Calculated properties

compound, space group, case, functional, remark, result
bare Mo(110), -, "surface Mo atom (bonded to 10 Mo, and to O of the adsorbate; 0.1 Å above the adsorbate-free surface's top heavy atom; one of 2 alike) beside intact adsorbed HCHO, coverage 0.89 per nm²", r²SCAN+rVV10, -, lower end of the Mo–Mo bond-length range 2.67 Å; longest Mo–Mo bond 3.18 Å; Mo(surface)-O(adsorbate) bond distance 2.20 Å
lone Ti adatom on biaxially stretched single-layer WS₂ (3% tensile strain), -, -, transition-state theory on HSE06//r²SCAN+rVV10 with r²SCAN+rVV10's prefactor, the same calculation in r2SCAN+rVV10 missed its lab check on barriers; the program warned about an electronic state; may depend on the cell and k-mesh, adatom hop rate per path along the easy diffusion direction at 25 °C 870000 s⁻¹; adatom hop rate per path along the easy diffusion direction at 100 °C 2e+07 s⁻¹; adatom hop rate per path along the easy diffusion direction at 250 °C 7.3e+08 s⁻¹; adatom hop rate per path along the easy diffusion direction at 400 °C 5.4e+09 s⁻¹
Sn at the (202̄1)[12̄10] symmetric tilt grain boundary of hcp Ru, -, "replacing the most tightly squeezed ruthenium atom, one solute atom for every 0.72 nm²", r2SCAN meta-GGA, this method missed its lab check, segregation energy relative to a substitutional site in bulk Ru (negative = favorable segregation) 0.03 eV
"H/Si(110) (1 ML, one H on each top Si)", -, "Ru atom (in HO4Ru; bonded to H and 4 O, and to 2 Si of the surface) of reacted RuO4 (split into HO3Ru (with H from the slab, on Si) and O (on Si)), at a coverage of 0.80/nm²", HSE06 ΔSCF on r²SCAN+rVV10 geometries, not checked against measurements; other products may be lower; less sure for a transition metal in a compound, Ru 3d5/2 binding energy shift relative to Ru bonded to 4 O in gas-phase RuO₄ -10.80 eV
amorphous In-Ga-Zn oxide (In:Ga:Zn = 1:2:1), -, "O atom (bonded to 1 Ga and 2 Zn at 1.82 to 1.93 Å) (the higher in coupling of 2 such), defect-free, quenched sample 6", HSE06 on r²SCAN geometries, such values missed their lab check; a learned potential made the glass, NQCC C_Q for ¹⁷O 5.98 MHz
3C-silicon carbide, -, "Zn_{Si}, 3C polytype, charge +1, spin 3/2, about Td symmetry, nucleus: Zn with 4 C at 2.07 Å, part of the defect, 2.07 Å from the atom with the most spin", PBEsol on HSE06 geometries, the isotropic part lacks core polarization, ⁶⁷Zn Fermi contact parameter a -16.4 MHz; ⁶⁷Zn anisotropic hyperfine constant b (A∥ = a + 2b) 0.00 MHz
w-aluminum nitride, -, "S_{N}-Be_{Al} pair, charge-state-specific ground-state geometry", HSE06 hybrid DFT, not checked against measurements, "ΔE_f (q = 0) at a hydrostatic volume change ΔV/V_0 = -1.5% 133 meV; ΔE_f (q = 0) at a hydrostatic volume change ΔV/V_0 = +1.5% -132 meV; strain-induced shift in formation energy under -2% in-plane biaxial strain on (001), charge state q = 0 269 meV; strain-induced shift in formation energy under +2% in-plane biaxial strain on (001), charge state q = 0 -278 meV; E_form(ε = -1%) − E_form(ε = 0), uniaxial σ ∥ [100], q = 0, lowest-energy orientation 30 meV; E_form(ε = +1%) − E_form(ε = 0), uniaxial σ ∥ [100], q = 0, lowest-energy orientation -58 meV"
the reaction Si3H8* + F* → SiH3SiH2SiH2* + HF* on Si-terminated IrSi(011) (axes b < a < c) precovered with 5.1 F per nm², -, 1.57 nm² cell, RPBE//rev-vdW-DF2, "the barrier may be too high, as the path starts above the reactants' lowest state; the layer rearranges into a higher form than its reference, and a lower one may exist; only an estimate, as no saddle converged; the clean surface's value is doubtful; further bonds break past the saddle", "change in transition-state energy from the clean surface, with both energies relative to the gas 1.19 eV"
clean monoclinic HfO₂(1̄11) surface, -, "one impact of a neutral 25 eV Br atom, incidence along the surface normal, lateral distance 0.80 Å to the O atom 1.2 Å below the top and 1.59 Å to the Hf atom 1.2 Å below the top, slab temperature 0 K", r²SCAN molecular dynamics, "not checked against measurements; one trajectory, not a mean", relaxed depth of the retained Br below the topmost host atom (negative if above) -1.2 Å; count of broken slab bonds among the remaining atoms after relaxation 0.00
Ni(CH₂CHCH₂)* → Ni(CH₂CHCH)* + H* on the Al-terminated Ni₂Al₃(101̄1) surface, -, -, RPBE//rev-vdW-DF2, this method puts whole depositions too far uphill, reaction energy for separately adsorbed reactants and products 0.15 eV
V_As–H complex near the Al₂O₃/cation-terminated In₀.₅Ga₀.₅As(001) interface, -, "d = 2.0 Å into In₀.₅Ga₀.₅As, measured from interface 1 (Al₂O₃ on the upper, cation-terminated (001) face of In₀.₅Ga₀.₅As)", HSE06 hybrid DFT, one site in one model; the passivant doesn't stay bonded at the defect; includes a wider rearrangement of the stack; its depth differs with its charge; this method missed its lab check, thermodynamic charge-state transition energy (+2/0) from the valence band top of In₀.₅Ga₀.₅As 0.23 eV
clean (110) surface of tungsten, -, "C atom (bonded to 2 C and F, and to W of the surface; one of 2 alike) of intact adsorbed hexafluorobutadiene, at a coverage of 0.88/nm²", r²SCAN ΔSCF on r²SCAN+rVV10 geometries, "not checked against measurements; at best metastable, as a reacted form is lower", "core-level C 1s binding-energy shift (relative to C bonded to 2 C and F in gaseous C4F6, after adding the adsorbate-free surface's work function) -3.36 eV; initial-state part of the C 1s shift (relative to C bonded to 2 C and F in gaseous C4F6, after adding the adsorbate-free surface's work function) 0.11 eV; final-state (screening) part of the C 1s shift (relative to C bonded to 2 C and F in gaseous C4F6, after adding the adsorbate-free surface's work function) -3.47 eV"
reaction HfCpCl3* → Hf(cyclo[CCHCHCHCH])Cl3* + H* on Hf/N-terminated HfN(100), -, -, rev-vdW-DF2, this method puts whole depositions too far uphill, reaction energy for separately adsorbed reactants and products -0.67 eV
luzonite Ga3AlAs4, P-43m, "Co on Ga's site, an ordered alloy", r2SCAN meta-GGA, -, unpaired-spin count for q = -1 3; Co local moment for q = -1 (PAW sphere) 2.24 μB
reaction Ni(iPr-amd)* → Ni* + iPr-amd* on Ni/Si-terminated NiSi(010) (axes b < a < c), -, "iPr-amd: N,N'-diisopropylacetamidinate", harmonic transition-state theory on RPBE//rev-vdW-DF2, "may include a sideways shift of the top layer, which this method favours", log10 of the rate constant of the forward reaction in s⁻¹ at 200 °C -0.5; log10 of the rate constant of the forward reaction in s⁻¹ at 300 °C 1.9; log10 of the rate constant of the forward reaction in s⁻¹ at 400 °C 3.5
am-Ga₂O₃, -, "O atom (bonded to 3 Ga at 1.83 to 1.92 Å), pristine, quenched model 8", r2SCAN meta-GGA, such values missed their lab check; a learned potential made the glass, NQCC C_Q for ¹⁷O 4.68 MHz; EFG asymmetry parameter η 0.41